DFT results

Co<sub>2</sub>Mg<sub>3</sub>Nd<sub>4</sub> (P2/m), compare: elements by DFT (PBEsol) (remark: 4f moments left out) -> largest atomic magnetic moment calculated with the PBEsol functional 0.00 μB